First-principles data

compound & system & theory & remark & min. N-Al bond distance [Å] & maximum bond distance r_max(N–Al) [Å] & bond length between surface N and adsorbate Al [Å] \\
\hline
AlN(10-10), with one NH2 on each top Al and one H on each top N & surface N atom (bonded to 3 Al, and to Al of the adsorbate; 1.7 Å below the adsorbate-free surface's top heavy atom) beside the adsorbed product of the step N-AlMeCl* + NH3 → N-AlCl(NH2)* + CH4 (earlier: AlMe2Cl monomer binds at N-H and loses Me as CH4), coverage 1.08 per nm² & r²SCAN+rVV10 & the product may have lower forms & 1.89 & 1.91 & 1.89 \\